a-HfO$_{2}$/a-Al$_{2}$O$_{3}$ interface with a nearby oxygen vacancy, 0.1 Å into the amorphous Al2O3 from interface 1, at a site bonded to 1 Al + 2 Hf
functional: HISS
remark: one site in one model; one charge is only metastable; the glass itself may hold the carrier; the defect moves or rebonds away from this site; a nearby site is lower; a lower state of another sort isn't counted; a lower structure may be missing; the same calculation in HSE06 missed its lab check
+2/+1 CTL referenced to the VBM of amorphous HfO$_{2}$: 6.54 eV

interstitial oxygen near the interface between amorphous HfO$_{2}$ and the underlying amorphous SiO$_{2}$, 1.0 Å into the amorphous HfO2 from interface 2, bonded to 2 Hf + 1 O at charge +2, bonded to 2 Hf + 1 Si at charge -2
functional: TASK
remark: one site in one model; a metastable level in HSE06; the glass itself may hold the carrier; the same calculation in HSE06 missed its lab check
+2/+1 CTL referenced to the VBM of amorphous HfO$_{2}$: 0.71 eV